With HSEsol, we obtain for Rh2O3(II)-type Ga$_{2}$O$_{3}$ (010) (10.0 Å thick film) an E$_{vac}$ − E$_{VBM}$ of 7.79 eV.

Calculations on BaSSe$_{2}$ (100) (No. 113) (10.6 Å thick film) with mTASK yield an E$_{vac}$ − E$_{VBM}$ of 5.15 eV.